{"compound": "gaseous SiHCl2I", "system": "name: dichloroiodosilane", "method": "binary-encounter-Bethe (BEB) theory on Hartree-Fock orbitals with an ωB97M-V threshold", "remark": "not checked against measurements", "peak value of the total electron ionisation cross-section Q_ion [Å²]": 14.2, "peak position of the electron-impact ionization cross section [eV]": 63}
{"compound": "gaseous Ta(NEtMe)", "system": "name: (ethylmethylamido)tantalum", "method": "binary-encounter-Bethe (BEB) theory on Hartree-Fock orbitals with an ωB97M-V threshold", "remark": "not checked against measurements; its ionization threshold is unsure; Hartree-Fock's electronic state may differ from DFT's", "peak value of the total electron ionisation cross-section Q_ion [Å²]": 16.6, "peak position of the electron-impact ionization cross section [eV]": 66}
{"compound": "gaseous Mo(NtBu)2(OH)2", "system": "name: bis(tert-butylimido)dihydroxomolybdenum", "method": "binary-encounter-Bethe (BEB) theory on Hartree-Fock orbitals with an ωB97M-V threshold", "remark": "not checked against measurements; Hartree-Fock's electronic state may differ from DFT's", "peak value of the total electron ionisation cross-section Q_ion [Å²]": 31.6, "peak position of the electron-impact ionization cross section [eV]": 80}
{"compound": "gaseous Rh(CO)4", "system": "name: tetracarbonylrhodium", "method": "binary-encounter-Bethe (BEB) theory on Hartree-Fock orbitals with an ωB97M-V threshold", "remark": "not checked against measurements; Hartree-Fock's electronic state may differ from DFT's", "peak value of the total electron ionisation cross-section Q_ion [Å²]": 14.8, "peak position of the electron-impact ionization cross section [eV]": 95}
{"compound": "gaseous Fe(CO)4(PH3)", "system": "name: tetracarbonyl(phosphine)iron", "method": "binary-encounter-Bethe (BEB) theory on Hartree-Fock orbitals with an ωB97M-V threshold", "remark": "not checked against measurements; its ionization threshold is unsure; Hartree-Fock's electronic state may differ from DFT's", "peak value of the total electron ionisation cross-section Q_ion [Å²]": 17.3, "peak position of the electron-impact ionization cross section [eV]": 95}
{"compound": "gaseous MoF5", "system": "name: molybdenum pentafluoride", "method": "binary-encounter-Bethe (BEB) theory on Hartree-Fock orbitals with an ωB97M-V threshold", "remark": "not checked against measurements; Hartree-Fock's electronic state may differ from DFT's", "peak value of the total electron ionisation cross-section Q_ion [Å²]": 7.88, "peak position of the electron-impact ionization cross section [eV]": 127}
{"compound": "gaseous In(OSiH3)", "system": "name: (siloxo)indium", "method": "binary-encounter-Bethe (BEB) theory on Hartree-Fock orbitals with an ωB97M-V threshold", "remark": "not checked against measurements", "peak value of the total electron ionisation cross-section Q_ion [Å²]": 9.44, "peak position of the electron-impact ionization cross section [eV]": 74}
{"compound": "gaseous GaH2(OiPr)", "system": "name: dihydrido(isopropoxo)gallium", "method": "binary-encounter-Bethe (BEB) theory on Hartree-Fock orbitals with an ωB97M-V threshold", "remark": "not checked against measurements", "peak value of the total electron ionisation cross-section Q_ion [Å²]": 13.1, "peak position of the electron-impact ionization cross section [eV]": 80}